Within r2SCAN, neutral antisite Ga on the Zn sublattice (Ga_Zn) (4-fold site) in tetragonal Ba2PdZn3Ga4 (space group P-4m2) (30-atom cell) is found to have an electronic density of states near the Fermi level (within about 0.4 eV) of 0.444 states/eV per atom.
Within HSE06, MgWRh2 (space group P4/mmm) is found to have an electronic density of states near the Fermi level (within about 0.2 eV) of 0.514 states/eV per atom and an average vF of 6.491 10⁵ m/s.